zinc-blende ZnS in F-43m, under an applied pressure of 3 GPa / r²SCAN / hole mass (harmonic mean over directions): 0.395 m_e [measured: ZnS (zincblende, F-43m) at ambient pressure: hole mass 0.59 m_e (300 K)]